DFT results

We ran r2SCAN+rVV10//rev-vdW-DF2 on the reaction Si(CH3)3(N(C(CH3)(NCH(CH3)2))(CH(CH3)2))* → iPr-amd* + Si(CH3)3* on Co(0001) (iPr-amd: N,N'-diisopropylacetamidinate) (remark: the same calculation in rev-vdW-DF2 missed its lab check) and found that its barrier height from the adsorbed reactant to the transition state is 1.49 eV and its transition-state level on the energy profile, with the gas-phase reactant as zero is 0.32 eV. We ran optB86b-vdW on r2SCAN geometries on a neutral single vacancy in hafnium metal (Hf) [P6$_{3}$/mmc, #194] (remark: not checked against measurements) and found that its defect formation energy is 2.32 eV. We ran r2SCAN+rVV10//rev-vdW-DF2 on cyclo[CCCH$_{2}$CH$_{2}$CCCH$_{2}$CH]_ad + O_ad → cyclo[CCCH$_{2}$CH$_{2}$CCCHCH]_ad + OH_ad on the (0001) surface of Ru (remark: not checked against measurements) and found that its energy change of the surface reaction, each species adsorbed on its own is 0.50 eV. When N on B's site in BN [F-43m] (charge 0, atom: N with 3 N at 1.44 Å, part of the defect) is calculated with r2SCAN meta-GGA, the QTAIM atomic charge of N in the ground state is -0.13 e and the N Bader charge variation ΔQ with respect to the perfect lattice is 2.06 e. We ran optB88-vdW//r2SCAN+rVV10 on the reaction Ru(dmbd)(CO)3 → Ru(dmbd)(CO)2* + CO (Ru(dmbd)(CO)3 = tricarbonyl(2,3-dimethylbutadiene)ruthenium) on amorphous Si$_{3}$N$_{4}$, surface groups: 4.3 NH$_{2}$/nm² + 4.3 NH/nm² (1.16 nm² supercell) (remark: not checked against measurements; its edge-sharing tetrahedra may be unusually reactive; one patch of a glass that a learned potential made; the slab has a lower form) and found that its reaction energy from the separated reactants to the adsorbed products is -0.19 eV, its reaction energy between isolated reactants and isolated products is 0.02 eV and its reaction energy for desorption of the gaseous product is 0.21 eV. When the gas-phase dissociation GeH2FCl⁻ → GeHFCl⁻ + H is calculated with ωB97M-V//ωB97X-D3(BJ) (remark: not checked against measurements), the dissociation energy (T = 0 K) is 1.20 eV. We ran r2SCAN+rVV10 on a Si dangling bond (backed by three Si, a centre of the Pb family) near the interface of SiO$_{2}$ layer on Si(110) (0.9 Å into the Si from interface 1, total charge 0, reaction: Si• + HF → Si-F + H) (remark: one path at one site in one model; the released atom ends up bonded, not free; not checked against measurements) and found that its E$_{TS}$ − E$_{IS}$ is 1.03 eV, its reverse barrier is 1.20 eV and its reaction energy ΔE$_{r}$ (E$_{FS}$ − E$_{IS}$) is -0.17 eV. When SiCl$_{3}$F adsorbate on CoSi$_{2}$(111), Si-terminated is calculated with optB88-vdW//rev-vdW-DF2 (remark: the same calculation in rev-vdW-DF2 missed its lab check), the adsorption energy (negative values indicate binding) is -0.50 eV and the formation energy relative to HF(g), SiH$_{4}$(g), HCl(g) and H$_{2}$(g) is -4.26 eV. We ran r2SCAN+rVV10//rev-vdW-DF2 on the reaction Mo(N(CH3)2)N* → Mo(N(CH3)2)* + N* on Mo/N-terminated β-Mo2N(001) (remark: the same calculation in rev-vdW-DF2 missed its lab check) and found that its barrier height from the adsorbed reactant to the transition state is 1.32 eV. We ran optB88-vdW//rev-vdW-DF2 on an adlayer of atomic N on Mo(111) (1.2 nm² cell) (remark: the surface itself rearranges) and found that its mean energy of formation per adsorbate from N$_{2}$(g) at 8.3 per nm² is -1.48 eV, its mean energy of formation per adsorbate from N$_{2}$(g) at 11.6 per nm² is -1.31 eV, its mean energy of formation per adsorbate from N$_{2}$(g) at 14.1 per nm² is -1.19 eV, its mean energy of formation per adsorbate from N$_{2}$(g) at 17.5 per nm² is -0.95 eV, its mean energy of formation per adsorbate from N$_{2}$(g) at 19.1 per nm² is -0.86 eV and its mean energy of formation per adsorbate from N$_{2}$(g) at 20.0 per nm² is -0.81 eV. When the sublimation In3(C2H6Sb)3(Me)6(s) → In3(C2H6Sb)3(Me)6(g) (C2H6Sb has SMILES [CH3][Sb-][CH3]) (molecular crystal, space group P21/c, Z = 4 in the primitive cell) is calculated with r2SCAN+rVV10//rev-vdW-DF2 (remark: the same calculation in rev-vdW-DF2 missed its lab check on differences between like compounds), the electronic energy change on sublimation (no vibrational terms) is 165.1 kJ/mol and the Δ$_{sub}$H at 298 K is 161.0 kJ/mol. When an In atom (bonded to 5 O; 2.80 Å from the defect) at interstitial H (charge -1; as H on metal; nearest metals In at 1.8 Å, In at 2.8 Å, Zn at 3.1 Å, Ga at 3.1 Å and Zn at 3.3 Å) in amorphous InGaZnO4 (cooled at 270 K/ps) is calculated with HSE06 on r2SCAN geometries (remark: such values missed their lab check, which had only other elements; a learned potential made the glass; usually not the lowest form at this charge), the ¹¹⁵In quadrupole coupling C_Q (eQV_zz/h) is -332 MHz.